| formula | space group | system | theory | remark | result |
|---|---|---|---|---|---|
| bare wurtzite ZnO(10-10) | - | ordered monolayer of the thiol C12H26S (R-SH → RS* + H*, R = dodecyl, H* on a surface anion), coverage 2.98 molecules nm⁻², 1 per surface cell | rev-vdW-DF2 | - | number of gauche bonds in the tails 0 per cell; mean number of bonds to the surface 2 per molecule; mean bond length from the molecule's S to the surface's Zn 2.41 Å |
| alpha-aluminium oxide | - | nearest-neighbor C(Al)–C(O) pair, charge state -3 | DFT-r2SCAN | such values missed their lab check, which had only other elements | initial-state Al 2p binding-energy shift from the perfect crystal (one atom 2.4 Å from the defect's centre) -1.53 eV; initial-state Al 2p binding-energy shift from the perfect crystal (one atom 2.5 Å from the defect's centre) -1.07 eV; initial-state Al 2p binding-energy shift from the perfect crystal (one atom 2.6 Å from the defect's centre) -0.87 eV; initial-state Al 2p binding-energy shift from the perfect crystal (one atom 2.8 Å from the defect's centre) -0.76 eV; initial-state Al 2p binding-energy shift from the perfect crystal (one atom 3.0 Å from the defect's centre) -1.40 eV; initial-state Al 2p binding-energy shift from the perfect crystal (one atom 3.3 Å from the defect's centre) -1.74 eV |
| V_O with 2 N substituting for 2 adjacent O, near the amorphous Al2O3/amorphous InGaZnO4 interface | - | a-Al2O3 side of interface 1, d = 1.2 Å | HISS | one site in one model; a metastable level in HSE06; includes a wider rearrangement of the stack; the same calculation in HSE06 missed its lab check | transition level above valence band of amorphous InGaZnO4 (+1/0) 2.24 eV |
| an O vacancy near the interface of amorphous ZrO2 on amorphous Al2O3 | - | 5.2 Å into the amorphous Al2O3 from interface 2, at a site bonded to 3 Al | DFT-r2SCAN | one site in one model; a lower structure may be missing; the same calculation in HSE06 missed its lab check | effective correlation energy U (charge +1) -0.55 eV |
| layer of atomic F on the Al-terminated θ-CuAl2(001) surface | - | F at a coverage of 5.5 × 10¹⁸ atoms m⁻² | BEEF-vdW on rescaled rev-vdW-DF2 geometries | the same calculation in rev-vdW-DF2 missed its lab check on pure metals | mean adsorption energy per F atom (F taken from gaseous HF minus ½ H2, negative if exothermic) -1.80 eV |
| solid Pd(C8H8NO)2 (C8H8NO has SMILES CC([O-])=Cc1ccccn1) | - | molecular solid crystallizing in P21/c, primitive cell containing 2 formula units | rev-vdW-DF2 | this method missed its lab check on differences between like compounds; probably too high, as the crystal has no thermal expansion or disorder | sublimation entropy at 298 K and 1 bar 252 J/(mol K) |
| Ni3In2S2 | R-3m | r2SCAN structure | PBEsol + Boltzmann transport with a constant relaxation time | the same calculation in r2SCAN missed its lab check on Hall coefficients for a constant mean free path; so anisotropic that a polycrystal's value can lie far from the mean | ordinary weak-field Hall coefficient at 295 K (negative if electron-like) (field along a) -3.96 ×10⁻¹⁰ m³/C; ordinary weak-field Hall coefficient at 295 K (negative if electron-like) (field along c) 0.596 ×10⁻¹⁰ m³/C; ordinary weak-field Hall coefficient at 295 K (negative if electron-like) (averaged over directions) -2.44 ×10⁻¹⁰ m³/C |
| a-InGaZnO4 (low density, 4.75 g/cc) | - | O atom (bonded to 3 In at 2.07 to 2.14 Å), no defects, quench #2 | LAK on r2SCAN geometries | such values missed their lab check; a learned potential made the glass; the sign means little, as η is near 1 | quadrupole coupling C_Q of ¹⁷O -3.35 MHz |